DFT results

Ga1 Mg4 Sn1, (101)-oriented film, slab thickness ca. 11 Å, Miller indices {111} in the underlying cubic lattice, Li substitution at the outermost Mg positions by MS1 => work function 3.54 eV
Nb1 Pt1 S2 Se2 [#6], two-dimensional (2D) nanosheet, 3-layer-thick film by r2SCAN+D3(BJ) (remark: doubtful) => work function 5.16 eV